| crystal | symmetry | system | functional | remark | result |
|---|---|---|---|---|---|
| orthorhombic Co2CuSn2 | Pmma, #51 | (100) in-plane biaxial strain of +1.6% | optB88-vdW | - | density of states within about 0.2 eV of the Fermi level 0.707 states/eV per atom; spin polarisation near the Fermi level -19.61 %; largest spin moment on one atom 0.340 μB |
| rhombohedral PY5 | R-3m, #166 | - | r2SCAN+D3(BJ)-ATM | - | density of states within about 0.2 eV of the Fermi level 1.218 states/eV per atom |
| TbCuAs2 | P4/nmm | -0.75% biaxial strain in the (001) plane | PBEsol | - | density of states within about 0.2 eV of the Fermi level 1.986 states/eV per atom; spin polarisation near the Fermi level -87.59 %; largest spin moment on one atom 5.920 μB; energy relative to the unstrained cell 1.187 meV/atom; mean in-plane stress, positive in tension -1.413 GPa |
| trigonal PtSe2Te2Ti | P3m1, #156 | - | rev-vdW-DF2 | - | density of states within about 0.2 eV of the Fermi level 0.440 states/eV per atom |
| monoclinic Li2MnScSe4 | P2/m, #10 | - | r2SCAN | - | density of states within about 0.2 eV of the Fermi level 0.228 states/eV per atom; spin polarisation near the Fermi level 99.42 %; largest spin moment on one atom 4.033 μB |
| orthorhombic Ni2Ru3 | Immm, #71 | - | HSE06 | - | density of states within about 0.2 eV of the Fermi level 0.936 states/eV per atom |
| cubic RuY | Pm-3m, #221 | uniaxial [111] strain of -1.5% | AM05 | - | density of states within about 0.2 eV of the Fermi level 0.906 states/eV per atom; mean Fermi velocity 5.327 10⁵ m/s; energy relative to the unstrained cell 1.258 meV/atom; uniaxial stress, positive in tension -1.526 GPa |
| orthorhombic AgAl | Cmmm, #65 | - | r2SCAN | doubtful | density of states within about 0.2 eV of the Fermi level 0.320 states/eV per atom |
| hexagonal tricobalt nitride | P6_322, #182 | (11-20) in-plane biaxial strain of -1.5% | PBEsol | - | density of states within about 0.2 eV of the Fermi level 1.200 states/eV per atom; spin polarisation near the Fermi level -40.27 %; largest spin moment on one atom 0.817 μB; energy relative to the unstrained cell 5.110 meV/atom; mean in-plane stress, positive in tension -6.062 GPa |
| orthorhombic Ge2PtSeTe2 | Imm2, #44 | - | r2SCAN | - | density of states within about 0.2 eV of the Fermi level 0.231 states/eV per atom |
| Sc2TiO | P63/mmc | -1% biaxial strain in the (0001) plane | rev-vdW-DF2+U | - | density of states within about 0.2 eV of the Fermi level 0.785 states/eV per atom |
| orthorhombic Nb5NiPtTi | Pmm2, #25 | - | r2SCAN+SOC | - | density of states within about 0.2 eV of the Fermi level 0.768 states/eV per atom |